Simulation summary

| crystal | symmetry | theory | result |
|---|---|---|---|
| Ta4W3 | Cm | r2SCAN meta-GGA | Ta 5d projected DOS at the Fermi level (states/eV per Ta atom) 0.71; W 5d projected DOS at the Fermi level (states/eV per W atom) 0.52 |
| Zr3NbN3 | Cmcm | r2SCAN meta-GGA | Zr 4d projected DOS at the Fermi level (states/eV per Zr atom) 0.55; Nb 4d projected DOS at the Fermi level (states/eV per Nb atom) 1.19; N 2p projected DOS at the Fermi level (states/eV per N atom) 0.13 |